* SiO₂(101) (α-cristobalite, 4.9 single silanols/nm²), band of the antisymmetric Si-O stretch of O bonded to two Si and Y (one mode per cell) at the reacting site after the step Y-O-H* + HfCl4 → Y-O-HfCl3* + HCl (earlier: YCp3 binds at O-H and loses Cp as CpH, then H2O replaces the grafted group's Cp with OH, releasing CpH (twice)), 1.6 nm² per periodic cell: rev-vdW-DF2 (remark: one OH had gained or lost an atom beforehand, which the equation doesn't show; the product may have lower forms) d_avg of the bonds involved in the stretching mode 1.656 Å
* monoclinic HfO₂(1̄11) hydroxylated to 2.3 bridged and 2.3 terminal OH groups/nm², O atom (in C6H15O3Ti; bonded to C and Ti, and to Hf of the surface) of the adsorbed product of the step O-Ti(OiPr)3* + H2O → O-Ti(OH)(OiPr)2* + iPrOH (earlier: Ti(OiPr)4 binds at O-H and loses OiPr as iPrOH), coverage = 0.76/nm2: r2SCAN ΔSCF on r2SCAN+rVV10 geometries (remark: not checked against measurements; the product may have lower forms) O 1s binding energy shift referenced to the O bonded to C and Ti in gas-phase TTIP 0.17 eV, initial-state part of the O 1s shift (relative to O bonded to C and Ti in gaseous Ti(OiPr)4) 1.16 eV, final-state (screening) part of the O 1s shift (relative to O bonded to C and Ti in gaseous Ti(OiPr)4) -0.99 eV